Simulation summary

When Heusler Co2MnSi is calculated with r²SCAN, Reuss's bound at 300 K, the bulk modulus (Reuss bound) at 300 K calculated with r²SCAN is 226.8 GPa.

When Li2RuSi3 (space group P6_3/mmc, no. 194) is calculated with r²SCAN, the formation enthalpy is -0.34 eV/atom.

When LiI (space group Fm-3m) is calculated with r²SCAN+rVV10, the theoretical minimum direct energy gap is 5.19 eV. Experiment gives it a band gap of 5.9 eV.

When GdCo2B6 (space group Immm, no. 71) is calculated with a learned potential, at 300 K with vibrations, on a structure that the potential relaxed and DFT didn't, the finite-temperature volume V at 300 K (MLIP, vibrations included) is 8.95 Å3/atom.

When SrSnGeSe3S (space group P2_1/m, no. 11) is calculated with r²SCAN+rVV10, the atomic volume is 26.8 Å3/atom.

When NaCd4P3 (space group R-3m, no. 166) is calculated with r²SCAN, the ρ is 5.15 g/cc, the energy relative to the most stable decomposition products is -5 meV per atom and the cohesive energy (E_coh) is 2.21 eV/atom.

When PbTaF7 (space group P2_1/m, no. 11) is calculated with HSE06, the ε∞ is 2.65, the frequency of the softest optical mode at the Brillouin-zone center is 36 cm-1 and the wavenumber of the highest vibrational mode at the Brillouin zone center with TO–LO splitting is 664 cm-1.

When KMo3O9 (space group C2/m) is calculated with r²SCAN+rVV10, the theoretical energy gap is 0.00 eV.